Simulation summary

Crystal, System, Method, Remark, σ_surf along the 4.97 Å cell vector (tension-positive convention) [N/m], "Surface stress f_⊥ (perpendicular to the 4.97 Å cell edge, positive for tension) [N/m]", Absolute in-plane shear surface stress parallel to the 4.97 Å cell edge [N/m]
isolated AlN(11-20) slab of 10 cation planes built from the P6_3mc wurtzite phase, adsorbate density 1 HCl/27 Å² on each face, r²SCAN+rVV10, not checked against measurements, -1.39, -1.86, 0.00